At the r2SCAN level, a Si dangling bond (backed by two N and one O) with added CH3 near the interface of Si4O5N2 on Si(001) (1.9 Å into the amorphous Si4O5N2 from interface 1) (remark: one site in one model; the site was built around H, so may be tight; a lower structure may be missing; not checked against measurements) shows a binding energy of CH$_{3}$ at the defect relative to a free CH$_{3}$ radical (positive if bound), same charge 0 before and after of 3.60 eV, a binding energy (bound if positive) w.r.t. the free CH$_{3}$ radical, p-type limit with E$_{F}$ at the VBM of Si of 2.91 eV, an energy to remove the bound CH$_{3}$ as a free radical, with E$_{F}$ at mid-gap of Si of 3.29 eV and an E$_{b}$ relative to an isolated CH$_{3}$ radical (positive if bound), E$_{F}$ at the conduction-band minimum of Si of 3.60 eV.
At the HISS level, a Si dangling bond (backed by three Si) with added CH3 near the interface of SiO2 on Si0.75Ge0.25(001) strained to Si (distance from interface 2 into the Si$_{0.75}$Ge$_{0.25}$: 0.8 Å) (remark: one site in one model; the site was built around H, so may be tight; a lower structure may be missing; its depth differs with its charge; not checked against measurements) shows a binding energy of CH$_{3}$ at the defect relative to a free CH$_{3}$ radical (positive if bound), same charge 0 before and after of 2.41 eV, an energy released on binding a free CH$_{3}$ radical, E$_{F}$ at the VBM of Si$_{0.75}$Ge$_{0.25}$ of 2.41 eV, an E$_{b}$ relative to an isolated CH$_{3}$ radical (positive if bound), E$_{F}$ at midgap of Si$_{0.75}$Ge$_{0.25}$ of 2.41 eV and a binding energy (positive if bound) relative to a free CH$_{3}$ radical, Fermi level at the CBM of Si$_{0.75}$Ge$_{0.25}$ of 2.23 eV.
According to r2SCAN, a Si dangling bond (backed by three Si, a centre of the Pb family) with added CH3 near the interface of SiO$_{2}$/Si(001) (model 3) (in the silicon, 0.9 Å away from interface 1) (remark: one site in one model; the site was built around H, so may be tight; a lower structure may be missing; its depth differs with its charge; not checked against measurements) has a binding energy of CH$_{3}$ at the defect relative to a free CH$_{3}$ radical (positive if bound), same charge 0 before and after of 2.94 eV, a binding energy (bound if positive) w.r.t. the free CH$_{3}$ radical, p-type limit with E$_{F}$ at the VBM of Si of 2.94 eV, an energy to remove the bound CH$_{3}$ as a free radical, with E$_{F}$ at mid-gap of Si of 2.94 eV and an E$_{b}$ relative to an isolated CH$_{3}$ radical (positive if bound), E$_{F}$ at the conduction-band minimum of Si of 2.77 eV.